Calculated properties

hybrid DFT (HSE06) gives cubic MgPtZnIn (F-43m) an atomic volume of 17 Å3/atom. MACE-MPA-0 (machine-learned potential) predicts that monoclinic Ag₂ZnSiS₂Te₂ (C2) has an atomic volume of 26 Å3/atom.